With LDA on PBEsol geometries, we obtain for antisite mixing between the sublattices of cubic IrAl (space group Pm-3m) (long-range atomic order 0.00, ordered limit 1, random limit 0) (remark: the lattice partly rebuilt itself on relaxing; a cell changed shape, which a film might not allow) a DOS at E<sub>F</sub> of 0.46 states/(eV atom) and an energy per atom relative to the perfect crystal of 0.436 eV atom⁻¹.
Calculations on HF<sub>2</sub>⁻ attack in aqueous solution that breaks the Si–Si bond of SiF<sub>2</sub>-Si on a (100)-type edge of a ten-atom silicon cage passivated with hydrogen (3 additional explicit H₂O, etchant at 1 mol L⁻¹, associative reaction path) with ωB97M-V/SMD//B3LYP-D4 (remark: this method missed its lab check; rough, as its top isn't a saddle) yield a Gibbs energy of activation at 25 °C taken as the largest increase from the reactants or any preceding minimum of 39.7 kJ/mol, a log10 of the per-bond transition state theory rate in s⁻¹ at 25 °C in 1 M etchant of 5.8 and a log_10 of the second-order transition-state theory rate constant per bond in M⁻¹ s⁻¹ (25 °C, dilute limit) of 6.5.
Calculations on Gd-substituted polar orthorhombic HfO<sub>2</sub> with Gd on 12.5% of cation sites and 3.12% of the O sites vacant to compensate it (unstressed, one Hf<sub>28</sub>Gd<sub>4</sub>O<sub>62</sub> special quasi-random structure, single-domain, long axis labelled 1, positive 3 along the polarization relative to the fluorite parent phase) with r2SCAN meta-GGA (remark: not checked against measurements) yield a piezoelectric tensor component e<sub>33</sub> of -0.78 C m⁻², a piezoelectric tensor component e<sub>31</sub> of -0.72 C m⁻², a piezoelectric tensor component e<sub>32</sub> of -1.10 C m⁻², a piezoelectric tensor component e<sub>15</sub> of 0.06 C m⁻² and a piezoelectric tensor component e<sub>24</sub> of 0.62 C m⁻².
Calculations on a two-atom system of uncharged Ag and Ir in free space (for the lowest-energy unrestricted determinant found) with scalar-relativistic MP2 (remark: unlike r2SCAN's) yield a 2M_S at R = 0.9 Å of 0.00, a 2M_S at R = 1.4 Å of 0.00, a 2M_S at R = 1.5 Å of 0.00 and a 2M_S at R = 1.6 Å of 0.00.
Calculations on polar orthorhombic (Pca21) ZrO2 with Ce on 3.12% of the cation sites (stress-free, one quasi-random Zr31CeO64 cell, uniform polarization reversal through the tetragonal structure) with HSE06 on r2SCAN+rVV10 geometries (remark: not checked against measurements) yield an activation barrier for ferroelectric switching of 35.9 meV per formula unit.
Calculations on the reaction Hf(NMe2)4 → Hf(NMe2)3* + NMe2* (with further changes of bonds; Hf(NMe2)4 = tetrakis(dimethylamido)hafnium) on hydroxylated monoclinic HfO2(-111), with 2.3 terminal OH and 2.3 bridging OH per nm² (1.31 nm² cell) with ωB97M-V//r2SCAN+rVV10 (remark: r2SCAN+rVV10 missed its lab check on barriers) yield a surface reaction barrier starting from the adsorbed state of 0.81 eV and an apparent barrier (transition state vs. separated reactants) of -2.53 eV.
Calculations on CH<sub>3</sub>N(C)CH<sub>2</sub>* → CH<sub>3</sub>N(C)CH* + H* on Ni(111) with rev-vdW-DF2 (remark: not checked against measurements) yield an energy change of the surface reaction, each species adsorbed on its own of 0.10 eV.
Calculations on a Cl atom (in C3H7Cl2Si; bonded to Si) of reacted Si(nPr)Cl3 (split into C3H7Cl2Si (on Cu) and Cl (on Cu)) on bare (111)-oriented copper surface (surface concentration Γ = 1.14 nm⁻²) with r2SCAN+rVV10 (remark: other products may be lower) yield a length of the Cl–Si bond of 2.13 Å and a vertical distance above the highest heavy atom of the adsorbate-free surface of 2.8 Å.